Computed values

Calculations on hexagonal GaTaC2 in P63mc, no. 186 with PBE yield a lowest optical phonon at the zone centre (negative if imaginary) of 56.13 cm⁻¹.
With PET-OMat-S (machine-learned potential), we obtain for cubic CsHfF3 in Pm-3m, no. 221 a lowest optical phonon at the zone centre (negative if imaginary) of 78.42 cm⁻¹.
With GFN1-xTB (tight binding), we obtain for wurtzite GaAs a lowest optical phonon at the zone centre (negative if imaginary) of 47.17 cm⁻¹.
With rigid-ion Morse (force field), we obtain for tetragonal Zn4SnSiO8 in I-4, no. 82 a lowest optical phonon at the zone centre (negative if imaginary) of 95.29 cm⁻¹.
With LDA, we obtain for lonsdaleite Si (uniaxial [0001] strain of +0.8%) a lowest optical phonon at the zone centre (negative if imaginary) of 98.71 cm⁻¹.
With PET-OMat-S (machine-learned potential), we obtain for orthorhombic ordered Sn0.125Si0.375Ge0.5 in Pmm2, no. 25 (+2% (001) biaxial strain, out-of-plane dimension fixed) a lowest optical phonon at the zone centre (negative if imaginary) of 62.11 cm⁻¹.
With PET-OMat-S (machine-learned potential), we obtain for trigonal BeCd2Te3 in P3m1, no. 156 a lowest optical phonon at the zone centre (negative if imaginary) of 27.78 cm⁻¹.
With MACE-MPA-0 (machine-learned potential), we obtain for Ba2LaAg5Se6 in C2/m a lowest optical phonon at the zone centre (negative if imaginary) of 27.06 cm⁻¹.
With PBEsol, we obtain for wurtzite GaP in P63mc (+2.4% uniaxial strain along [11-20]) a lowest optical phonon at the zone centre (negative if imaginary) of 72.34 cm⁻¹.
With r2SCAN, we obtain for orthorhombic ordered AlP0.75As0.25 in Amm2, no. 38 (at the lattice parameters of Ga4P3As) a lowest optical phonon at the zone centre (negative if imaginary) of 91.40 cm⁻¹, a mean electronic relative permittivity of 7.516 and a long-wavelength refractive index (mean over directions) of 2.741.
Calculations on orthorhombic ordered Si0.5Ge0.5 in Pmma, no. 51 (under an applied pressure of 1.5 GPa) with GFN1-xTB (tight binding) yield a lowest optical phonon at the zone centre (negative if imaginary) of 76.01 cm⁻¹.
With LDA, we obtain for cubic TaH2 in Fm-3m, no. 225 a lowest optical phonon at the zone centre (negative if imaginary) of 1142 cm⁻¹.